- Sc2InSe (P63/mmc), (11-20) surface, 9.1 Å film: DFT (PBEsol) work function 3.1 eV
- AuIn$_{2}$SbSn$_{2}$(10$\bar{1}$0) slab (#166), 9.2 Å slab: r2SCAN meta-GGA work function 4.3 eV
- PdZrSb2 (P4/nmm), (100) surface, 6.3 Å film: HSE06 hybrid DFT work function 4.5 eV
- C$_{4}$Hf$_{2}$TiW(11$\bar{2}$0) slab (#160), 6.3 Å slab: HSE12s work function 3.5 eV
- BPt$_{2}$Yb(11$\bar{2}$0) slab (#180), 6.2 Å slab: v2-sregTM work function 4.0 eV
- Ca$_{2}$Ni$_{2}$Zn(100) slab (#71), 4.1 Å slab: DFT (PBEsol) work function 3.2 eV
- Rb2Ni3S4 (Fmmm), (110) surface, 5.0 Å film: DFT (PBEsol) work function 3.1 eV
- Al$_{2}$Ir$_{2}$NiRu$_{3}$(110) slab (#123), 3.9 Å slab: r2SCAN meta-GGA work function 4.9 eV
- Co$_{2}$Sc$_{2}$Zn(100) slab (#71), 11.8 Å slab: r2SCAN meta-GGA work function 3.8 eV
- La$_{3}$RhSe$_{2}$, thin film exposing the (001) face, ~9 Å thick, indexed on the ordered crystal's axes, outermost Se replaced by S: r2SCAN meta-GGA work function 2.3 eV
- TiVGe (Pnma), (001) surface, 8.0 Å film: DFT (PBEsol) work function 4.3 eV
- Y2Sb (P4/nmm), (001) surface, 8.4 Å film: DFT (PBEsol) work function 2.6 eV